InGaZnO<sub>4</sub> quenched into the amorphous state at 3 K ps⁻¹, Ga atom (bonded to 4 O at 1.85 to 1.93 Å), quenched structure 2, no defects
functional: HSE06 on r²SCAN geometries
remark: such values missed their lab check; a learned potential made the glass
⁷¹Ga C_Q: 34.2 MHz